DFT results

We ran DD-PBE0 on low-density a-InGaZnO4 (5.53 g/cm³) with interstitial H (mean value over the sites) (remark: a learned potential made the glass; not checked against measurements; in r2SCAN it would probably ionise first at some sites) and found that its lowest saddle-point energy relative to the initial site for one H hop between metals, q = -1 is 0.93 eV.
We ran PBE0-D3(BJ)/SMD//B3LYP-D4 on aqueous Si-N bond scission in Si(OH)3-N(SiH3)2 (a cluster representing silicon nitride) by HF in the presence of H3O⁺ (extra explicit H2O: 3, etchant: 1 mol/L, preassociated, mechanism: associative) (remark: this method missed its lab check; ωB97M-V's Si-N barriers are far below those from measured etch rates) and found that its effective activation Gibbs energy at 25 °C (maximum rise above the lowest preceding minimum, reactants included) is 60.2 kJ mol⁻¹ and its log10 of the Eyring rate constant per bond (s⁻¹) at 25 °C and 1 M preassociated etchant is 2.3.